## Fe₂BaAs₂ (space group I4/mmm, No. 139)
r2SCAN meta-GGA results
visible light transmission (VLT) at 200 nm film thickness: 0.0 %
optical reflectance for 633 nm light: 46 %
plasmonic quality factor −ε_1/ε_2 at 633 nm: 0.00
absolute reflectance anisotropy between polarizations at 633 nm: 9 points